Calculations on Co8Pt [I4/mmm] with PBEsol yield a density of states N(E) averaged over approximately EF ± 0.4 eV of 1.098 states/eV per atom, a near-EF spin polarization of -58.13 % and a largest on-site spin moment of 1.731 μB.
Calculations on intermetallic V8Mo3 (001) [C2/m] (11.3 Å thick) with HSE06 yield a work function of 4.0 eV.
With HSE06, we obtain for AlInB4N2Sb4 [Cm] (remark: doubtful: the average over energy may be far from the value at the Fermi level itself, and can even change the other way) a density of states N(E) averaged over approximately EF ± 0.4 eV of 0.055 states/eV per atom.
Calculations on a neutral Sb-on-P antisite defect (next to 6 Ti) in ZrTi3Sb2P2 [P3m1] (calculated in a cell of 32 atoms) with MS-PBEl yield a density of states N(E) averaged over approximately EF ± 0.4 eV of 0.412 states/eV per atom.
Calculations on intermetallic Au3Ag7 (100) [C2/m] (7.9 Å thick) with HSE06 yield a density of states N(E) averaged over approximately EF ± 0.2 eV of 0.256 states/eV per atom.
Calculations on Sn4Se3SC4N4F4 [Pm] with optPBE-vdW yield an E_f of -0.7 eV atom⁻¹.
With PBEsol+SOC, we obtain for a neutral U vacancy in lithium uranium oxide Li3UO4 [I4/mmm] (calculated in a cell of 40 atoms) a net spin magnetic moment per cell of 0.987 μB, a largest on-site spin moment of 0.324 μB and a maximum absolute m_orb over all atomic sites of 0.002 μB.
With r2SCAN, we obtain for ordered Cu2Te0.5Se2.5 [Pmmn] a density of states N(E) averaged over approximately EF ± 0.4 eV of 0.577 states/eV per atom.
With HISS, we obtain for ordered CoSn0.5Ge0.5 (001) [P21/c] (8.1 Å thick) a work function of 4.7 eV.
With HSE06, we obtain for intermetallic RhCo5Ni2 (100) [Pmmn] (6.0 Å thick) (remark: doubtful: it includes the strain energy of another functional's geometry) a γ_surf of 1.6 J m-2.
Calculations on an isolated sheet of TaMoS2Se2 [P2/m] (layer count 1) with HSE06+D3(BJ) yield a density of states N(E) averaged over approximately EF ± 0.2 eV of 0.301 states/eV per atom.
With MACE-MPA-0 (machine-learned potential), we obtain for a neutral Ga-on-Al antisite defect (site 1 of 3) in intermetallic GaAl5 [P-3m1] (24-atom supercell, Ga-rich conditions) an E_f of 0.1 eV.
Calculations on intermetallic RhCo2NiAg2 [P1] with HSE06 (remark: doubtful: it includes the strain energy of another functional's geometry) yield an E_f of 0.1 eV atom⁻¹.
With HSE06, we obtain for In substituting for Zn (site 2 of 2) in scandium zinc bismuth oxide ScZn2BiO6 [R3] (1 out of 8) (remark: doubtful: the moment doesn't fit the electron count, so bands are partly filled on this k-mesh) a theoretical widest gap in the density of states around EF of 2.540 eV, a theoretical E_gap (HOMO-LUMO) of 0.000 eV, a net spin magnetic moment per cell of 0.750 μB and a largest on-site spin moment of 0.056 μB.
With r2SCAN, we obtain for the (101) surface of Ti2RuNi2Al5 [P4/mmm] (8.6 Å film) a ⟨dNN⟩ of 2.531 Å, a z_max − z_min of the slab's atomic positions of 8.089 Å and a minimum interatomic distance of 2.369 Å.
With MACE-MPA-0 (machine-learned potential), we obtain for a neutral Sn self-interstitial in Mg4SnSiO8 [P3m1] (42-atom host supercell, chemical potentials taken from the elemental phases) an E_f of 2.7 eV.
Calculations on Pt substituting for Pd (site 1 of 3) in strontium palladium indium arsenide Sr2Pd4InAs3 [C222] (1 out of 12) with PET-OMat-S (machine-learned potential) yield a substitutional energy of 0.1 eV.
Calculations on intermetallic MnFe3Co3 [R3m] with MACE-MPA-0 (machine-learned potential) yield an E_f of 0.1 eV atom⁻¹.
Calculations on a neutral Bi vacancy in intermetallic CaMn2Bi2 [P-3m1] (30-atom host supercell, chemical potentials taken from the elemental phases) with r2SCAN yield an E_f of 3.1 eV.
Calculations on the (110) facet of cesium rubidium telluride CsRbTe3 [Cmc21] (20.5 Å thick) with LDA yield an electron affinity (EA) of 3.4 eV.
Calculations on TiAl8 [I4/mmm] with PBEsol yield a density of states N(E) averaged over approximately EF ± 0.2 eV of 0.561 states/eV per atom.
With PBEsol, we obtain for P substituting for O (1-fold site) in ZnSeO3 [Pnma] (4.17% P) a theoretical widest gap in the density of states around EF of 1.540 eV and a theoretical E_gap (HOMO-LUMO) of 0.511 eV.
With PBEsol, we obtain for Ni5Cu3 [R-3m] a density of states N(E) averaged over approximately EF ± 0.4 eV of 1.340 states/eV per atom, a near-EF spin polarization of -36.79 % and a largest on-site spin moment of 0.420 μB.
Calculations on Au substituting for Ni (6-fold site) in intermetallic HfNiAl [P-62m] (1 out of 9) with r2SCAN yield an a of 6.854 Å, a unit-cell parameter c of 3.473 Å, a ⟨dNN⟩ (dopant site, 6-fold coordination) of 2.550 Å and a volumetric strain based on volume per atom of 2.250 %.